Computed values

According to r2SCAN+rVV10 with HSE06 band edges, W(110) [Im-3m] on a K2PdCl6(111) [Fm-3m] substrate (remark: this method failed a lab check: a barrier's change between two metals on one substrate) has an n-type SBH of 0.274 eV and a p-type SBH of 1.86 eV.
According to r2SCAN+rVV10, F-43m ZnSe(110) on Pm-3m SrZrO3(110) has an interface separation energy of 1.20 J/m2, a shortest nearest-neighbor distance across the interface of 1.95 Å and an interface dipole barrier of 1.45 eV.
According to r2SCAN with HSE06 band edges, the InGaP2(110)–ZrC interface (remark: this method failed a lab check: a barrier's change between two contacts on one III–V crystal; this method failed a lab check: a barrier's change between two nitrides or other such compounds on Si or Ge) has an n-type SBH of 0.682 eV and a p-type SBH of 1.05 eV.
According to r2SCAN+rVV10 with HSE06 band edges, Mo0.75W0.25Te2 on MoSe2 has a conduction band discontinuity ΔE_c (positive if higher in Mo0.75W0.25Te2) of 0.101 eV.
According to r2SCAN+rVV10, Si(100) [Fd-3m]/GaN(11-20) [P63mc] has an interface separation energy of 2.26 J/m2, a shortest nearest-neighbor distance across the interface of 1.79 Å and an interface dipole barrier of 0.825 eV.
According to r2SCAN, a Zr3Sc gate electrode on Al2O3 (remark: a learned potential made the glass) has a metal work function after separation from the dielectric of 3.14 eV and an unrelaxed W_sep of 4.00 J/m2.
According to r2SCAN+rVV10, InN(10-10) [P63mc]/K2PtS2(011) [Immm] has an interface separation energy of 1.17 J/m2, a shortest nearest-neighbor distance across the interface of 2.62 Å and an interface dipole barrier of 2.38 eV.
At the r2SCAN+rVV10 level, Immm V3B4(112) on R-3m Bi2Se3(0001) (remark: this method failed a lab check: work of separation) shows an interface separation energy of 1.10 J/m2.
According to r2SCAN+rVV10 with HSE06 band edges, the La2O3(0001)–Ni(001) interface has an n-type SBH of 1.77 eV.
According to r2SCAN+rVV10 with HSE06 band edges, Ti2N(110) [P42/mnm] on a PbZrO3(011) [Pbam] substrate (remark: this method failed a lab check: a barrier's change between two metals on one substrate) has an n-type SBH of 1.12 eV and a p-type SBH of 2.41 eV.
At the r2SCAN+rVV10 with HSE06 band edges level, Fm-3m Pd(111) on P3221 SiO2(01-11) (remark: this method failed a lab check: a barrier's change between two metals on one substrate) shows an n-type SBH of 4.21 eV and a p-type SBH of 3.65 eV. As measured, Pd on SiO2 (amorphous) has a Schottky barrier for electrons of 4.2 eV (film).
At the r2SCAN+rVV10 level, Fm-3m YN(100) on Ia-3 Sc2O3(100) shows an interface separation energy of 1.33 J/m2, a shortest nearest-neighbor distance across the interface of 2.06 Å and an interface dipole barrier of 0.481 eV.
At the r2SCAN+rVV10 level, Ba4Ta2O9(0001) [P63/m]/K3Bi(0001) [P63/mmc] shows an interface separation energy of 1.00 J/m2, a shortest nearest-neighbor distance across the interface of 2.64 Å and an interface dipole barrier of -0.584 eV.
According to r2SCAN+rVV10 with HSE06 band edges, AlAs(110) [F-43m]/ZnGa2O4(110) [Fd-3m] has a valence band discontinuity ΔE_v (positive if higher in AlAs) of 2.78 eV and a conduction band discontinuity ΔE_c (positive if higher in AlAs) of 0.341 eV.
According to r2SCAN, TaAlB (Cmcm) has an incompressibility of 207 GPa.
At the r2SCAN+rVV10 level, V3S(110) [I-42m]/TiN(100) [Fm-3m] shows an interface separation energy of 2.07 J/m2, a shortest nearest-neighbor distance across the interface of 1.99 Å and a contact potential of 0.715 eV.